Calculated properties

formula & symmetry & case & method & result \\
\hline
La5IrSe4 & #139 & (001)-oriented surface & r2SCAN & γ_surf 0.45 J/m² \\
Na2CuF4 & #14 & (10-2)-oriented surface & r2SCAN & valence band maximum below the vacuum level 5.34 eV \\
Ti5Mn7 & #164 & (10-13)-oriented surface & r2SCAN & γ_surf 2.11 J/m² \\
Li2SnSiS4 & I-42m & - & the study of doping limits (r2SCAN, against HSE06's band edges) & depth of the n-type pinning level below the bottom of the conduction band 1.19 eV \\